IrMo₄RuTa₂ (space group Pmmm, orthorhombic)
functional: PET-OMat-S (machine-learned potential)
G_VRH: 100.0 GPa
E_Hill: 264.1 GPa
maximum zone-centre phonon frequency ω_max of the modelled cell: 267.0 cm⁻¹
Poisson's ratio from the Hill-averaged bulk and shear moduli: 0.320
polycrystalline P-wave velocity: 5.309 km/s
speed of sound (shear waves, polycrystal): 2.729 km/s

InN₆Sc₂Y₃ (space group Cmmm, orthorhombic)
functional: SevenNet-0 (machine-learned potential)
G_VRH: 93.72 GPa
E_Hill: 239.1 GPa
Poisson's ratio from the Hill-averaged bulk and shear moduli: 0.275
polycrystalline P-wave velocity: 7.301 km/s
speed of sound (shear waves, polycrystal): 4.065 km/s
Debye characteristic temperature from elastic data: 565.2 K

Hf2CuIn (space group I4/mmm)
functional: PET-OMat-S (machine-learned potential)
G_VRH: 47.90 GPa
E_Hill: 125.0 GPa
elastic stiffness coefficient c11: 157.6 GPa
elastic stiffness coefficient c12: 70.83 GPa
elastic stiffness coefficient c13: 90.43 GPa
elastic stiffness coefficient c33: 141.8 GPa

C₆GeSi₃ (space group Cm, monoclinic)
functional: MACE-MPA-0 (machine-learned potential)
G_VRH: 116.5 GPa
E_Hill: 287.3 GPa
maximum zone-centre phonon frequency ω_max of the modelled cell: 823.8 cm⁻¹
excess enthalpy over a mechanical mixture of Cm Si₂C₃ and Cm Ge₂C₃: -34.16 meV atom⁻¹
Poisson's ratio from the Hill-averaged bulk and shear moduli: 0.233
empirically estimated Vickers hardness: 17.59 GPa